Computed values

With MACE-MPA-0 (machine-learned potential), we obtain for rhombohedral Ti₂Ni₃Cu₃ [No. 155] a K0 of 160 GPa.

Calculations on Va_{S}× in tetragonal Sr₂Fe₂OS₂F₂ [No. 139] (36-atom supercell) with HSE06 hybrid DFT (remark: doubtful) yield a total spin moment per cell of 30 μB.

With PET-OMat-S (machine-learned potential), we obtain for SrCa2V2O8 [C2/m] a volume of 14.0 Å³/atom.

Calculations on C_{Ga} (5-fold site) in orthorhombic Ga₂GeO₅ [No. 58] (site fraction 1/8) with GGA-PBEsol yield a ΔE_sub of 5.35 eV.